Calculated properties

Task: estimate the r2SCAN+rVV10//rev-vdW-DF2 result for the elementary step Mo(NH₃)Cl₃* → Mo(NH₂)Cl₃* + H* on β-Mo₂N(001) (Mo/N termination) (remark: this method puts whole depositions too far uphill; may include the slab's own magnetism).
Answer: reaction energy with each species adsorbed separately -0.99 eV

Q: What does rev-vdW-DF2//r2SCAN+rVV10 give for the reaction C4H9S* → C4H9* + S* at a full inhibitor layer of butanethiol (bound by BuSH → C4H9S* + ½ H2; 5.9 per nm²) on bare (110) face of molybdenum (1.54 nm² supercell) (remark: r2SCAN+rVV10 missed its lab check on layers' densities and losses; the products may lie far above their lowest places)?
A: The reaction energy to the adsorbed products is -0.01 eV.

Task: estimate the optB88-vdW//rev-vdW-DF2 result for O-precovered (10.9 nm⁻²), Al-terminated θ-CuAl₂(001) with adsorbed CH₃CCHCCH₃ (surface cell area 1.46 nm²) (remark: the same calculation in rev-vdW-DF2 missed its lab check on clean surfaces; the surface itself rearranges; the layer has a lower arrangement that the search missed; may include a further rebuilding of the surface).
Answer: formation energy relative to CH₄(g) and H₂(g) 4.67 eV and change in adsorbate binding energy from the clean surface (positive = weakened, negative = strengthened) 0.60 eV

Task: estimate the r2SCAN+rVV10 on rev-vdW-DF2 geometries result for an ordered monolayer of the phosphonic acid C6H7O3P (R-PO(OH)2 → RPO3H* + H*, R = phenyl, H* on a surface anion) on bare Cu2O(111) (3.23 molecules per nm², 1 per cell) (remark: this kind of calculation missed its lab check; such changes were mostly too negative; a non-stoichiometric surface may be more stable; includes a rearrangement of the surface).
Answer: ΔΦ (vacuum level shift, no band bending) -1.03 eV